GaAl₂N₃ (space group Imm2), [001] axis strained uniaxially by +1.5% by DFT-r2SCAN -> unit-cell parameter a 3.106 Å, b lattice parameter 9.317 Å, unit cell dimension c 4.475 Å, density 4.250 g/cm³, ⟨d_NN⟩ 1.899 Å, minimum first-shell distance around Ga 1.951 Å
Ga5Al3TeSe7 (space group P3m1), -0.75% biaxial strain in the (0001) plane by r2SCAN+D3(BJ) -> unit-cell parameter a 3.763 Å, unit cell dimension c 32.76 Å, density 4.587 g/cm³, ⟨d_NN⟩ 2.456 Å, minimum first-shell distance around Se 2.446 Å, longest Se–neighbour distance in the first coordination sphere 2.459 Å
TiPd2 (space group I4/mmm) by DFT-r2SCAN -> unit-cell parameter a 3.247 Å, unit cell dimension c 8.668 Å, density 9.476 g/cm³, ⟨d_NN⟩ 2.670 Å; vs lab value: a = 3.24, c = 8.48 Å (MoSi2 type)
CaCuZnAl (space group R3m) by DFT-r2SCAN -> unit-cell parameter a 4.260 Å, unit cell dimension c 15.31 Å, density 4.059 g/cm³, ⟨d_NN⟩ 2.600 Å
rutile-type RuO₂, -1.5% (001) biaxial strain by DFT-r2SCAN -> unit-cell parameter a 4.413 Å, unit cell dimension c 3.140 Å, density 7.227 g/cm³, ⟨d_NN⟩ 1.915 Å, minimum first-shell distance around Ru 1.915 Å, longest Ru–neighbour distance in the first coordination sphere 1.980 Å; vs lab value: unstrained RuO2 (rutile, P42/mnm): a = 4.492, c = 3.107 Å (Guinier X-ray diffraction); unstrained RuO2 (tetragonal, P42/mnm): density = 7.05 g/cm³ (298 K)
chalcopyrite MgSiN₂, at 20 GPa by DFT-r2SCAN -> unit-cell parameter a 4.530 Å, unit cell dimension c 7.493 Å, density 3.474 g/cm³, ⟨d_NN⟩ 1.789 Å, minimum first-shell distance around N 1.711 Å, longest N–neighbour distance in the first coordination sphere 1.711 Å; vs lab value: MgSiN2 (Pna21) at ambient pressure: density = 3.12 g/cm³ (X-ray density, X-ray powder diffraction)
TaMoSe₂Te₂ (space group P3m1), -0.8% (0001) biaxial strain by r2SCAN+rVV10 -> unit-cell parameter a 3.468 Å, unit cell dimension c 13.64 Å, density 8.068 g/cm³, ⟨d_NN⟩ 2.624 Å, minimum first-shell distance around Mo 2.554 Å, longest Mo–neighbour distance in the first coordination sphere 2.717 Å
SrCaAuBi (space group F-43m) by DFT-HSE06 -> unit-cell parameter a 7.806 Å, density 7.451 g/cm³, ⟨d_NN⟩ 3.380 Å
NiAs-type IrSb, [1-100] axis strained uniaxially by +1.2% by DFT-PBEsol -> unit-cell parameter a 4.046 Å, unit cell dimension c 5.517 Å, density 13.47 g/cm³, ⟨d_NN⟩ 2.701 Å, minimum first-shell distance around Ir 2.701 Å, longest Ir–neighbour distance in the first coordination sphere 2.758 Å; vs lab value: unstrained IrSb (NiAs type, P63/mmc): a = 3.987, c = 5.521 Å
Nb3Cu2 (space group I4/mmm), at 4 GPa by DFT-r2SCAN -> unit-cell parameter a 3.260 Å, unit cell dimension c 14.40 Å, density 8.810 g/cm³, ⟨d_NN⟩ 2.656 Å, mean radius of the first coordination shell around the niobium site 2.889 Å
InAl₄P₄Sb (space group R3m), [11-20] axis strained uniaxially by +3% by DFT-r2SCAN -> unit-cell parameter a 4.029 Å, unit cell dimension c 49.17 Å, density 3.311 g/cm³, ⟨d_NN⟩ 2.403 Å, minimum first-shell distance around P 2.356 Å, longest P–neighbour distance in the first coordination sphere 2.528 Å
AlBN2 (space group Pm) by r2SCAN+rVV10 -> unit-cell parameter a 3.122 Å, b lattice parameter 2.782 Å, unit cell dimension c 4.423 Å, density 2.905 g/cm³, ⟨d_NN⟩ 1.529 Å, β angle of the conventional unit cell 101.7 degrees